Calculated properties

When the reaction O-H* + Si(nPr)Cl3 → O-SiCl3* + C3H8 (first ligand exchange) on a-SiO₂ with 4.1 OH/nm² (lateral cell area of 1.45 nm²) is calculated with ωB97M-V//r2SCAN+rVV10 with a CCSD(T) cluster correction (remark: r2SCAN+rVV10 missed its lab check on barriers; one patch of a glass that a learned potential made), the transition-state energy relative to the adsorbed state is 2.31 eV, the TS energy vs. separated reactants is 1.45 eV, the reverse reaction barrier relative to the adsorbed product state is 3.26 eV and the overall activation energy, largest rise from any state to a later one, with desorption included is 2.31 eV.
We ran HSE06-D3//r2SCAN+rVV10 on AlCl₃ on the fully Si–H terminated Si(110) surface (associative (non-dissociative) adsorption at 0.80 nm⁻²) (remark: not checked against measurements; counts from the monomer, though the vapour can be largely dimers) and found that its adsorption energy, defined as E(adsorbate/surface) − E(surface) − E(free adsorbate) is -0.80 eV.
We ran RPBE//r2SCAN+rVV10 on the reaction Co(C5H5)(CO)* → Co(C5H5)* + CO* (further dissociation; following CoCp(CO)2 → Co(C5H5)(CO)* + CO*; the grafted Co is bonded to three Ir of the surface) on bare Ir(111) (1.02 nm² cell) (remark: not checked against measurements; a structure isn't fully relaxed; its electronic state is in doubt; other bonds change too; the saddle may be that of another motion) and found that its reverse barrier is 0.68 eV.
When zinc- and hafnium-codoped wurtzite AlN, with 16.7% and 16.7% of cation sites occupied, respectively ((0001) monodomain film, in-plane biaxial strain +1%, a single quasi-random Al₃₂Zn₈Hf₈N₄₈ configuration) is calculated with LDA (remark: not checked against measurements), the elastic constant C11 is 308 GPa, the elastic constant C12 is 141 GPa, the elastic constant C13 is 129 GPa, the elastic constant C33 is 230 GPa and the elastic constant C44 is 96 GPa.